Simulation summary

When Zn randomly substituted for Al in nickel monoaluminide (Pm-3m) (11.8 defects per 100 lattice sites, i.e. 24% of the Al sublattice) is calculated with PBEsol, the closest Zn···Zn contact is 2.82 angstrom, the smallest separation between any zinc atom and its nearest aluminum neighbour is 2.82 angstrom, the smallest separation between any zinc atom and its nearest nickel neighbour is 2.46 angstrom, the closest Al···Al contact is 2.84 angstrom, the smallest separation between any aluminum atom and its nearest nickel neighbour is 2.44 angstrom and the closest Ni···Ni contact is 2.78 angstrom.
When randomly placed Zn atoms on Al sites in Al3Sc (Pm-3m) (5.8 per 100 lattice sites, or 8% of the Al sites) is calculated with PBEsol, the closest Zn···Zn contact is 2.86 angstrom, the smallest separation between any zinc atom and its nearest scandium neighbour is 2.87 angstrom, the smallest separation between any zinc atom and its nearest aluminum neighbour is 2.81 angstrom, the closest Sc···Sc contact is 4.03 angstrom, the smallest separation between any scandium atom and its nearest aluminum neighbour is 2.85 angstrom and the closest Al···Al contact is 2.83 angstrom.